Compound & Symmetry & System & Method & E$_{vac}$ − E$_{VBM}$ (semilocal DFT) [eV] & Electron affinity (semilocal DFT) [eV] \\
\hline
Li2ZnSnS4 & Pc & (010) surface, atoms: as cut & r2SCAN+rVV10 & 5.99 & 3.28 \\